harmonic transition-state theory on rev-vdW-DF2 predicts that the reaction MoH2(EtCp)2* → MoH2(EtCp)* + (EtCp)* on Mo(110) precovered with 1.7 (EtCp) per nm² (simulation cell of 1.75 nm² in the surface plane) (remark: this method missed its lab check on clean surfaces' barriers; an adsorbate's ring lies on the surface, and has nearly left its metal; only an estimate, as no saddle converged; may be too fast, as any rise to the separated fragments isn't counted) has a 200 °C forward rate constant, log10(k/s⁻¹) of 4.2, a 300 °C forward rate constant, log10(k/s⁻¹) of 5.6 and a 400 °C forward rate constant, log10(k/s⁻¹) of 6.7.